At the DFT-PBEsol level, Ba$_2$PdGe (#11) shows a density of 6.13 g/cm³ and a states at Fermi level of 0.22 per eV per atom.
According to DFT (r2SCAN), Hf$_2$Zr$_4$Ru$_5$Pd$_2$Ag$_2$ (#139) has a density of 10.68 g/cm³, an energy above competing phases of 34 meV/atom, a cohesive energy of 6.04 eV/atom and a states at Fermi level of 0.27 per eV per atom.
At the r²SCAN+rVV10 level, Cd$_2$InAsTe$_2$ (#31) shows a density of 5.74 g/cm³, an energy above competing phases of 23 meV/atom and a cohesive energy of 2.66 eV/atom.
At the r²SCAN+rVV10 level, ordered MgSe$_{0.75}$S$_{0.25}$ (#221) shows a density of 3.88 g/cm³, an energy above competing phases of 16 meV/atom and a cohesive energy of 3.82 eV/atom.
At the DFT (r2SCAN) level, PdPtGa$_2$ (#225) shows a density of 12.46 g/cm³, a cohesive energy of 4.42 eV/atom and a states at Fermi level of 0.334 per eV per atom.
According to optB86b-vdW, B2S3 (R-3) has a density of 2.20 g/cm³ and an energy above competing phases of 74 meV/atom. In the lab, B2S3 (phase not stated) shows a density of 1.93 g/cm³.
At the DFT (r2SCAN) level, Bi2NiO4 (P42/mbc) shows a density of 8.15 g/cm³ and a cohesive energy of 4.16 eV/atom.
According to DFT (r2SCAN), Sr$_2$FeTiO$_6$ (#87) has a density of 5.33 g/cm³, an energy above competing phases of 35 meV/atom and a cohesive energy of 5.83 eV/atom.
At the r²SCAN+rVV10 level, Bi$_{16}$MoSb$_{15}$Te$_{48}$ (#8) shows a density of 6.99 g/cm³, an energy above competing phases of 12 meV/atom and a cohesive energy of 2.81 eV/atom.
At the r²SCAN+rVV10 level, Li7Be4Mo9Si14N36 (Cm) shows a density of 4.60 g/cm³, an energy above competing phases of 1 meV/atom, a cohesive energy of 5.77 eV/atom and a states at Fermi level of 0.05 per eV per atom.
At the r²SCAN+rVV10 level, Hg$_5$(SO$_4$)S$_4$ (#1) shows a density of 7.39 g/cm³, an energy above competing phases of -11 meV/atom and a cohesive energy of 2.84 eV/atom.
At the DFT (r2SCAN) level, SrPbYTaO6 (R3) shows a density of 7.61 g/cm³, an energy above competing phases of 26 meV/atom and a cohesive energy of 6.40 eV/atom.
At the r²SCAN+rVV10 level, Na$_2$SiB$_3$ (#166) shows a density of 2.03 g/cm³, an energy above competing phases of 43 meV/atom and a cohesive energy of 4.41 eV/atom.
At the DFT (r2SCAN) level, FePd$_3$ (#164) shows a density of 10.80 g/cm³, an energy above competing phases of 49 meV/atom, a cohesive energy of 4.35 eV/atom and a states at Fermi level of 0.78 per eV per atom.
According to DFT (r2SCAN), ordered In$_{0.5}$Ga$_{0.5}$As (#122) has a density of 5.45 g/cm³, an energy above competing phases of 9 meV/atom and a cohesive energy of 3.15 eV/atom.
At the DFT (r2SCAN) level, ScMo$_3$B$_8$ (#69) shows a density of 6.53 g/cm³, an energy above competing phases of 87 meV/atom, a cohesive energy of 6.40 eV/atom and a states at Fermi level of 0.34 per eV per atom.